{"compound": "O vacancy near the interface of orthorhombic Hf₀.₅Zr₀.₅O₂(100) on amorphous Al₂O₃", "system": "3.4 Å into the amorphous Al2O3 from interface 1, at a site bonded to 3 Al, Fermi level at the VBM of orthorhombic Hf0.5Zr0.5O2, against O2 molecules", "method": "DFT-r2SCAN", "remark": "one site in one model; not checked against measurements", "formation energy of the +1 charge state [eV]": 2.95, "formation energy of the 0 charge state [eV]": 6.22}